First-principles data

| Compound | Symmetry | Case | Method | Remark | [E(slab + n F) − E(slab) − (n/2) E(F$_{2}$)]/n without ZPE [eV] |
|---|---|---|---|---|---|
| TaAs | I4$_{1}$md, tetragonal | freestanding (001) thin film (t = 1.17 nm), 8 atomic layers thick, inequivalent surfaces, Ta-terminated top covered by an ordered fluorine overlayer at 8.4 atoms nm⁻² | PBEsol on rescaled r2SCAN geometries | not checked against measurements | -4.89 |